First-principles data

Within B2GP-PLYP-D3(BJ)//ωB97X-D3(BJ), gaseous GaCl2(OiPr) (name: dichloro(isopropoxo)gallium) (remark: not checked against measurements) is found to have a first vertical ionization energy of 10.58 eV, a vertical electron affinity (VEA) of 0.10 eV, an adiabatic electron affinity (AEA) of 1.46 eV and a VDE of the anion of 2.94 eV.
Within PBE0-D3(BJ)//ωB97X-D3(BJ), gaseous GaHI (name: hydridoiodogallium) (remark: not checked against measurements) is found to have a first vertical ionization energy of 8.13 eV, an IE_ad of 7.22 eV and an adiabatic electron affinity (AEA) of 2.10 eV.
Within r2SCAN-D4//ωB97X-D3(BJ), gaseous ZrO2 (name: zirconium dioxide) (remark: not checked against measurements) is found to have a first vertical ionization energy of 8.96 eV, a vertical electron affinity (VEA) of 1.51 eV, an adiabatic electron affinity (AEA) of 1.59 eV and a VDE of the anion of 1.62 eV.
gaseous SiMe(OMe) (name: methoxo(methyl)silicon) was studied in r2SCAN-D4//ωB97X-D3(BJ) (remark: not checked against measurements), where its first vertical ionization energy equals 8.11 eV and its IE_ad equals 7.66 eV.